Calculated properties

## the gas-phase silylation Ga(CH3)3 + Si2H6 → Ga(SiH3)(CH3)2 + SiH3CH3
transition-state theory with Eckart tunneling on CCSD(T)//ωB97X-D3(BJ) results
remark: not checked against measurements; its basis overbinds saddles with such heavy atoms, so the barrier is probably too low
log₁₀[k<sub>∞</sub>(100 °C)/(cm³ molec⁻¹ s⁻¹)]: -35.0
log₁₀[k<sub>∞</sub>(200 °C)/(cm³ molec⁻¹ s⁻¹)]: -30.7
log₁₀[k<sub>∞</sub>(300 °C)/(cm³ molec⁻¹ s⁻¹)]: -27.8
log₁₀[k<sub>∞</sub>(400 °C)/(cm³ molec⁻¹ s⁻¹)]: -25.8

## gas-phase reaction NH3 + cyclo[NHSiH2NHSiH2] → NH2SiH2NHSiH2NH2, second reactant: a molecular model of a silazane ring of two Si; surface modeled: silicon nitride
transition-state theory with Eckart tunneling on r2SCAN-D4//ωB97X-D3(BJ) results
remark: not checked against measurements; a structure keeps a stray imaginary mode
log₁₀[k<sub>∞</sub>(100 °C)/(cm³ molec⁻¹ s⁻¹)]: -20.4
log₁₀[k<sub>∞</sub>(200 °C)/(cm³ molec⁻¹ s⁻¹)]: -19.0
log₁₀[k<sub>∞</sub>(300 °C)/(cm³ molec⁻¹ s⁻¹)]: -18.0
log₁₀[k<sub>∞</sub>(400 °C)/(cm³ molec⁻¹ s⁻¹)]: -17.2

## ligand-exchange channel leading from Si(CH<sub>3</sub>)<sub>3</sub>(N(CH<sub>3</sub>)<sub>2</sub>) + Si<sub>2</sub>H<sub>6</sub> to SiH(CH<sub>3</sub>)<sub>2</sub>(N(CH<sub>3</sub>)<sub>2</sub>) + CH<sub>3</sub>SiH<sub>2</sub>SiH<sub>3</sub> in the gas phase
transition-state theory with Eckart tunneling on r2SCAN-D4//ωB97X-D3(BJ) results
remark: not checked against measurements
log₁₀[k<sub>∞</sub>(100 °C)/(cm³ molec⁻¹ s⁻¹)]: -53.1
log₁₀[k<sub>∞</sub>(200 °C)/(cm³ molec⁻¹ s⁻¹)]: -45.2
log₁₀[k<sub>∞</sub>(300 °C)/(cm³ molec⁻¹ s⁻¹)]: -40.1
log₁₀[k<sub>∞</sub>(400 °C)/(cm³ molec⁻¹ s⁻¹)]: -36.5

## gas-phase ligand exchange Nb((CH3)3CN)(N(CH3)2)3 + BH3 → NbH((CH3)3CN)(N(CH3)2)2 + BH2N(CH3)2
transition-state theory with Eckart tunneling on ωB97M-V//ωB97X-D3(BJ) results
remark: not checked against measurements; in ωB97M-V at 300 °C it's limited by collisions, so only an upper bound; overstated, as the saddle lies below the reactants; a second search found a slower path, over a saddle
log₁₀[k<sub>∞</sub>(100 °C)/(cm³ molec⁻¹ s⁻¹)]: -9.2
log₁₀[k<sub>∞</sub>(200 °C)/(cm³ molec⁻¹ s⁻¹)]: -9.2
log₁₀[k<sub>∞</sub>(300 °C)/(cm³ molec⁻¹ s⁻¹)]: -9.1
log₁₀[k<sub>∞</sub>(400 °C)/(cm³ molec⁻¹ s⁻¹)]: -9.1

## gas-phase formation of InH(CH<sub>3</sub>)<sub>2</sub> and CH<sub>3</sub>SiH<sub>2</sub>SiH<sub>3</sub> from In(CH<sub>3</sub>)<sub>3</sub> and Si<sub>2</sub>H<sub>6</sub> via ligand exchange
transition-state theory with Eckart tunneling on r2SCAN-D4//ωB97X-D3(BJ) results
remark: not checked against measurements
log₁₀[k<sub>∞</sub>(100 °C)/(cm³ molec⁻¹ s⁻¹)]: -30.6
log₁₀[k<sub>∞</sub>(200 °C)/(cm³ molec⁻¹ s⁻¹)]: -27.3
log₁₀[k<sub>∞</sub>(300 °C)/(cm³ molec⁻¹ s⁻¹)]: -25.1
log₁₀[k<sub>∞</sub>(400 °C)/(cm³ molec⁻¹ s⁻¹)]: -23.6

## the gas-phase ligand exchange TaBr5 + SiCl4 → TaBr4Cl + SiBrCl3
transition-state theory with Eckart tunneling on PBE0-D3(BJ)//ωB97X-D3(BJ) results
remark: not checked against measurements
log₁₀[k<sub>∞</sub>(100 °C)/(cm³ molec⁻¹ s⁻¹)]: -27.4
log₁₀[k<sub>∞</sub>(200 °C)/(cm³ molec⁻¹ s⁻¹)]: -24.8
log₁₀[k<sub>∞</sub>(300 °C)/(cm³ molec⁻¹ s⁻¹)]: -23.1
log₁₀[k<sub>∞</sub>(400 °C)/(cm³ molec⁻¹ s⁻¹)]: -21.9

## gas-phase reaction HfCl4 + cyclo[CH2SiH2CH2SiH2] → Hf(CH2SiH2CH2SiH2Cl)Cl3, second reactant: a molecular model of a carbosilane ring of two Si; surface modeled: a low-k organosilicate
transition-state theory with Eckart tunneling on ωB97M-V//ωB97X-D3(BJ) results
remark: not checked against measurements; another of the model's groups binds in the highest saddle, which may lie too low
log₁₀[k<sub>∞</sub>(100 °C)/(cm³ molec⁻¹ s⁻¹)]: -28.8
log₁₀[k<sub>∞</sub>(200 °C)/(cm³ molec⁻¹ s⁻¹)]: -25.8
log₁₀[k<sub>∞</sub>(300 °C)/(cm³ molec⁻¹ s⁻¹)]: -23.9
log₁₀[k<sub>∞</sub>(400 °C)/(cm³ molec⁻¹ s⁻¹)]: -22.5

## gas-phase formation of Ir(CH<sub>3</sub>)F<sub>5</sub> and Al(CH<sub>3</sub>)<sub>2</sub>F from IrF<sub>6</sub> and Al(CH<sub>3</sub>)<sub>3</sub> via ligand exchange
transition-state theory with Eckart tunneling on ωB97M-V//ωB97X-D3(BJ) results
remark: not checked against measurements; in ωB97M-V at 300 °C it's limited by collisions, so only an upper bound; overstated, as the saddle lies below the reactants; the pair may be trapped as a complex; strong spin-orbit coupling is left out
log₁₀[k<sub>∞</sub>(100 °C)/(cm³ molec⁻¹ s⁻¹)]: -9.5
log₁₀[k<sub>∞</sub>(200 °C)/(cm³ molec⁻¹ s⁻¹)]: -9.5
log₁₀[k<sub>∞</sub>(300 °C)/(cm³ molec⁻¹ s⁻¹)]: -9.4
log₁₀[k<sub>∞</sub>(400 °C)/(cm³ molec⁻¹ s⁻¹)]: -9.4

## gas-phase reaction WCl5 + Si(NH2)4 → W(NH2)Cl4 + SiCl(NH2)3, second reactant: a molecular model of an amino group; surface modeled: silicon nitride
transition-state theory with Eckart tunneling on ωB97M-V//ωB97X-D3(BJ) results
remark: not checked against measurements; another of the model's groups binds in the highest saddle, which may lie too low; overstated, as the saddle lies below the reactants; strong spin-orbit coupling is left out
log₁₀[k<sub>∞</sub>(100 °C)/(cm³ molec⁻¹ s⁻¹)]: -13.1
log₁₀[k<sub>∞</sub>(200 °C)/(cm³ molec⁻¹ s⁻¹)]: -13.8
log₁₀[k<sub>∞</sub>(300 °C)/(cm³ molec⁻¹ s⁻¹)]: -14.3
log₁₀[k<sub>∞</sub>(400 °C)/(cm³ molec⁻¹ s⁻¹)]: -14.6

## gas-phase reaction Hf(N(CH3)2)4 + Si(NH2)4 → Hf(NHSi(NH2)3)(N(CH3)2)3 + HN(CH3)2, second reactant: a molecular model of an amino group; surface modeled: silicon nitride
transition-state theory with Eckart tunneling on ωB97M-V//ωB97X-D3(BJ) results
remark: not checked against measurements; another of the model's groups binds in the highest saddle, which may lie too low; overstated, as the saddle lies below the reactants
log₁₀[k<sub>∞</sub>(100 °C)/(cm³ molec⁻¹ s⁻¹)]: -12.7
log₁₀[k<sub>∞</sub>(200 °C)/(cm³ molec⁻¹ s⁻¹)]: -13.5
log₁₀[k<sub>∞</sub>(300 °C)/(cm³ molec⁻¹ s⁻¹)]: -13.9
log₁₀[k<sub>∞</sub>(400 °C)/(cm³ molec⁻¹ s⁻¹)]: -14.2

## gas-phase reaction Al(CH3CH(CH3)O)(CH3)2 + cyclo[NHSiH2NHSiH2] → Al(cyclo[NSiH2NHSiH2])(CH3)2 + CH3CH(CH3)OH, second reactant: a molecular model of a silazane ring of two Si; surface modeled: silicon nitride
transition-state theory with Eckart tunneling on ωB97M-V//ωB97X-D3(BJ) results
remark: not checked against measurements; a structure keeps a stray imaginary mode; overstated, as the saddle lies below the reactants
log₁₀[k<sub>∞</sub>(100 °C)/(cm³ molec⁻¹ s⁻¹)]: -13.1
log₁₀[k<sub>∞</sub>(200 °C)/(cm³ molec⁻¹ s⁻¹)]: -12.8
log₁₀[k<sub>∞</sub>(300 °C)/(cm³ molec⁻¹ s⁻¹)]: -13.2
log₁₀[k<sub>∞</sub>(400 °C)/(cm³ molec⁻¹ s⁻¹)]: -13.6

## gas-phase abstraction Rh(acac)(cod) + H → Rh(cyclo[CH2CH2CHCHCH2CHCHCH])(acac) + H2, acac: acetylacetonate, cod: 1,5-cyclooctadiene
transition-state theory with Eckart tunneling on ωB97M-V//ωB97X-D3(BJ) results
remark: not checked against measurements
log₁₀[k<sub>∞</sub>(100 °C)/(cm³ molec⁻¹ s⁻¹)]: -12.9
log₁₀[k<sub>∞</sub>(200 °C)/(cm³ molec⁻¹ s⁻¹)]: -12.4
log₁₀[k<sub>∞</sub>(300 °C)/(cm³ molec⁻¹ s⁻¹)]: -12.1
log₁₀[k<sub>∞</sub>(400 °C)/(cm³ molec⁻¹ s⁻¹)]: -11.8

## the gas-phase insertion MoO2I2 + SiCl2 → MoO2(SiCl2I)I
transition-state theory with Eckart tunneling on PBE0-D3(BJ)//ωB97X-D3(BJ) results
remark: the same calculation in ωB97M-V missed its lab check on rates; a lower saddle may exist; overstated, as the saddle lies below the reactants; may be far slower at low pressure
log₁₀[k<sub>∞</sub>(100 °C)/(cm³ molec⁻¹ s⁻¹)]: -9.6
log₁₀[k<sub>∞</sub>(200 °C)/(cm³ molec⁻¹ s⁻¹)]: -9.6
log₁₀[k<sub>∞</sub>(300 °C)/(cm³ molec⁻¹ s⁻¹)]: -9.5
log₁₀[k<sub>∞</sub>(400 °C)/(cm³ molec⁻¹ s⁻¹)]: -9.6

## gas-phase protolysis Pt(MeCp)(CH3)3 + N2H4 → Pt(NH2NH)(MeCp)(CH3)2 + CH4
transition-state theory with Eckart tunneling on ωB97M-V//ωB97X-D3(BJ) results
remark: this method missed its lab check on rates
log₁₀[k<sub>∞</sub>(100 °C)/(cm³ molec⁻¹ s⁻¹)]: -40.3
log₁₀[k<sub>∞</sub>(200 °C)/(cm³ molec⁻¹ s⁻¹)]: -35.2
log₁₀[k<sub>∞</sub>(300 °C)/(cm³ molec⁻¹ s⁻¹)]: -31.7
log₁₀[k<sub>∞</sub>(400 °C)/(cm³ molec⁻¹ s⁻¹)]: -29.2

## gas-phase reaction HfCpCl3 + cyclo[OSiH2OSiH2OSiH2] → Hf(OSiH2OSiH2OSiH2Cl)CpCl2, second reactant: a molecular model of a siloxane ring of three Si; surface modeled: silica
transition-state theory with Eckart tunneling on PW6B95-D3(BJ)//ωB97X-D3(BJ) results
remark: not checked against measurements
log₁₀[k<sub>∞</sub>(100 °C)/(cm³ molec⁻¹ s⁻¹)]: -23.2
log₁₀[k<sub>∞</sub>(200 °C)/(cm³ molec⁻¹ s⁻¹)]: -21.8
log₁₀[k<sub>∞</sub>(300 °C)/(cm³ molec⁻¹ s⁻¹)]: -20.8
log₁₀[k<sub>∞</sub>(400 °C)/(cm³ molec⁻¹ s⁻¹)]: -20.0

## MoBr<sub>4</sub> + H<sub>2</sub> → MoH<sub>2</sub>Br<sub>4</sub> (gas phase, oxidative addition)
transition-state theory with Eckart tunneling on r2SCAN-D4//ωB97X-D3(BJ) results
remark: the same calculation in ωB97M-V missed its lab check on rates; part of the path wasn't followed, so the barrier may be higher; needs a change of spin, so may be far slower; may be far slower at low pressure; a path in another spin may be far faster
common logarithm of the limiting high-pressure second-order rate constant in cm³/(molecule·s) at 100 °C via the singlet pathway: -34.5
common logarithm of the limiting high-pressure second-order rate constant in cm³/(molecule·s) at 200 °C via the singlet pathway: -29.7
common logarithm of the limiting high-pressure second-order rate constant in cm³/(molecule·s) at 300 °C via the singlet pathway: -26.6
common logarithm of the limiting high-pressure second-order rate constant in cm³/(molecule·s) at 400 °C via the singlet pathway: -24.3

## gas-phase abstraction Ir(acac)(CO)2 + Cl → Ir(CH3C(O)CHC(CH2)O)(CO)2 + HCl, acac: acetylacetonate
transition-state theory with Eckart tunneling on PBE0-D3(BJ)//ωB97X-D3(BJ) results
remark: not checked against measurements; the pair may be trapped as a complex
log₁₀[k<sub>∞</sub>(100 °C)/(cm³ molec⁻¹ s⁻¹)]: -9.4
log₁₀[k<sub>∞</sub>(200 °C)/(cm³ molec⁻¹ s⁻¹)]: -9.4
log₁₀[k<sub>∞</sub>(300 °C)/(cm³ molec⁻¹ s⁻¹)]: -9.5
log₁₀[k<sub>∞</sub>(400 °C)/(cm³ molec⁻¹ s⁻¹)]: -9.7

## gas-phase silylation TiCpCl3 + Si2H6 → Ti(SiH3)CpCl2 + SiH3Cl
transition-state theory with Eckart tunneling on PW6B95-D3(BJ)//ωB97X-D3(BJ) results
remark: not checked against measurements
log₁₀[k<sub>∞</sub>(100 °C)/(cm³ molec⁻¹ s⁻¹)]: -40.4
log₁₀[k<sub>∞</sub>(200 °C)/(cm³ molec⁻¹ s⁻¹)]: -35.3
log₁₀[k<sub>∞</sub>(300 °C)/(cm³ molec⁻¹ s⁻¹)]: -31.9
log₁₀[k<sub>∞</sub>(400 °C)/(cm³ molec⁻¹ s⁻¹)]: -29.4

## addition reaction WO2Cl2 + SiH4 → WH(O)(SiH3O)Cl2 in the gas phase
transition-state theory with Eckart tunneling on PW6B95-D3(BJ)//ωB97X-D3(BJ) results
remark: not checked against measurements; may be far slower at low pressure
log₁₀[k<sub>∞</sub>(100 °C)/(cm³ molec⁻¹ s⁻¹)]: -21.9
log₁₀[k<sub>∞</sub>(200 °C)/(cm³ molec⁻¹ s⁻¹)]: -20.1
log₁₀[k<sub>∞</sub>(300 °C)/(cm³ molec⁻¹ s⁻¹)]: -18.9
log₁₀[k<sub>∞</sub>(400 °C)/(cm³ molec⁻¹ s⁻¹)]: -18.0

## gas-phase proton-transfer reaction WF<sub>6</sub> + HCl → WClF<sub>5</sub> + HF
transition-state theory with Eckart tunneling on PBE0-D3(BJ)//ωB97X-D3(BJ) results
remark: the same calculation in ωB97M-V missed its lab check on rates; part of the path wasn't followed, so the barrier may be higher
log₁₀[k<sub>∞</sub>(100 °C)/(cm³ molec⁻¹ s⁻¹)]: -26.9
log₁₀[k<sub>∞</sub>(200 °C)/(cm³ molec⁻¹ s⁻¹)]: -23.9
log₁₀[k<sub>∞</sub>(300 °C)/(cm³ molec⁻¹ s⁻¹)]: -21.9
log₁₀[k<sub>∞</sub>(400 °C)/(cm³ molec⁻¹ s⁻¹)]: -20.5

## gas-phase reaction Si(OCH3)3(CH2CH2CH3) + SiF(OSiH3)3 → SiF(OCH3)2(CH2CH2CH3) + Si(OCH3)(OSiH3)3, second reactant: a molecular model of a fluoride; surface modeled: silica
transition-state theory with Eckart tunneling on PBE0-D3(BJ)//ωB97X-D3(BJ) results
remark: not checked against measurements; part of the path wasn't followed, so the barrier may be higher
log₁₀[k<sub>∞</sub>(100 °C)/(cm³ molec⁻¹ s⁻¹)]: -27.9
log₁₀[k<sub>∞</sub>(200 °C)/(cm³ molec⁻¹ s⁻¹)]: -25.7
log₁₀[k<sub>∞</sub>(300 °C)/(cm³ molec⁻¹ s⁻¹)]: -24.3
log₁₀[k<sub>∞</sub>(400 °C)/(cm³ molec⁻¹ s⁻¹)]: -23.2

## the gas-phase silylation SiHCl3 + SiH4 → SiH3SiCl3 + H2
transition-state theory with Eckart tunneling on PBE0-D3(BJ)//ωB97X-D3(BJ) results
remark: not checked against measurements
log₁₀[k<sub>∞</sub>(100 °C)/(cm³ molec⁻¹ s⁻¹)]: -49.3
log₁₀[k<sub>∞</sub>(200 °C)/(cm³ molec⁻¹ s⁻¹)]: -41.8
log₁₀[k<sub>∞</sub>(300 °C)/(cm³ molec⁻¹ s⁻¹)]: -36.8
log₁₀[k<sub>∞</sub>(400 °C)/(cm³ molec⁻¹ s⁻¹)]: -33.3

## the gas-phase addition MoO2Br2 + SiH4 → MoO(SiH3)(OH)Br2
transition-state theory with Eckart tunneling on r2SCAN-D4//ωB97X-D3(BJ) results
remark: not checked against measurements; may be far slower at low pressure
log₁₀[k<sub>∞</sub>(100 °C)/(cm³ molec⁻¹ s⁻¹)]: -36.4
log₁₀[k<sub>∞</sub>(200 °C)/(cm³ molec⁻¹ s⁻¹)]: -31.6
log₁₀[k<sub>∞</sub>(300 °C)/(cm³ molec⁻¹ s⁻¹)]: -28.4
log₁₀[k<sub>∞</sub>(400 °C)/(cm³ molec⁻¹ s⁻¹)]: -26.0

## the gas-phase protolysis MoO2F2 + HI → MoO2FI + HF
transition-state theory with Eckart tunneling on ωB97M-V//ωB97X-D3(BJ) results
remark: this method missed its lab check on rates
log₁₀[k<sub>∞</sub>(100 °C)/(cm³ molec⁻¹ s⁻¹)]: -21.0
log₁₀[k<sub>∞</sub>(200 °C)/(cm³ molec⁻¹ s⁻¹)]: -19.4
log₁₀[k<sub>∞</sub>(300 °C)/(cm³ molec⁻¹ s⁻¹)]: -18.3
log₁₀[k<sub>∞</sub>(400 °C)/(cm³ molec⁻¹ s⁻¹)]: -17.5